Sn2Cd2S3Te (space group P4mm) (on the lattice of Pb2Cd2S3Te) was studied in HSE06, where its electronic DOS in a window of about ±0.2 eV centered on the Fermi energy equals 0.033 states/eV per atom.
Within PBEsol+U, BiCu$_2$Ba$_2$SbF$_2$ (space group P4mm) is found to have an electronic DOS in a window of about ±0.2 eV centered on the Fermi energy of 0.365 states/eV per atom.
Within BEEF-vdW, K$_2$LuCeF$_8$ (space group P4/mmm) (remark: doubtful: it includes the strain energy of another functional's geometry) is found to have a ΔH$_f$ of -3.73 eV/atom.
triclinic C₆H₁₂AgN₂O₈ (space group P1̄) was studied in r2SCAN+D3(BJ), where its lattice parameter a equals 4.642 Å, its b equals 6.449 Å, its lattice constant c equals 9.112 Å, its calculated density equals 2.201 g/cc, its mean nearest-neighbour distance equals 1.156 Å and its shortest H nearest-neighbour distance equals 0.978 Å.
CrLiCs$_2$H$_6$ (space group P$\bar{3}$m1) (ferromagnetic) was studied in ωB97X, where its highest spin magnetic moment among all atomic sites equals 2.944 Bohr magnetons.
Within HSE06+D3, CIN (space group R3m) is found to have a cell volume per atom of 28.2 Å³/atom.
Au$_5$AgCo (space group R3m) (alternating spin-up and spin-down (11$\bar{2}$0) planes) was studied in PBEsol, where its electronic DOS in a window of about ±0.4 eV centered on the Fermi energy equals 0.696 states/eV per atom, its highest spin magnetic moment among all atomic sites equals 1.690 Bohr magnetons and its energy relative to the ferromagnetically initialized state equals 166.5 meV per Co atom.
Within GAM, orthorhombic YCuHf₂N₄ (space group Cmcm, orthorhombic) (remark: doubtful: it includes the strain energy of another functional's geometry) is found to have a ΔH$_f$ of -0.67 eV/atom.
Sc$_2$S$_2$Se (space group R3m) was studied in rev-vdW-DF2 (remark: without LO-TO splitting), where its highest-frequency Γ mode without LO–TO splitting equals 341 cm^-1.
Within r2SCAN, CuLi$_8$ (space group I4/mmm) is found to have an electronic DOS in a window of about ±0.2 eV centered on the Fermi energy of 0.433 states/eV per atom.
LiAg2MoO3F3 (space group R3) was studied in HSE06, where its ΔH$_f$ equals -1.85 eV/atom.
Within MACE-MPA-0 (machine-learned potential), Ag$_4$SrGe$_3$ (space group P4/mmm) is found to have a VRH shear modulus G of 22.08 GPa, an aggregate Young's modulus Y (VRH) of 59.09 GPa, a single-crystal elastic constant C11 of 100.2 GPa, a single-crystal elastic constant C12 of 30.74 GPa, a single-crystal elastic constant C13 of 48.11 GPa and a single-crystal elastic constant C33 of 92.88 GPa.
ZnAg$_2$Au$_3$ (space group Cmmm) was studied in PET-MAD-S 1.6 (machine-learned potential), where its bulk modulus B$_0$ equals 106 GPa.
Cu$_4$Zn$_2$Ru (space group R3m) was studied in HSE06, where its calculated electronic band gap equals 0.00 eV.
C6H7N3O3 (space group P21/c) was studied in optB88-vdW (remark: doubtful), where its m$_h$* (harmonic average over directions) equals 5.200 m_0.
Within TASK, C$_2$N$_2$O$_6$S$_2$ (space group C2/c) (at p = 6 GPa) is found to have a calculated electronic band gap of 4.47 eV.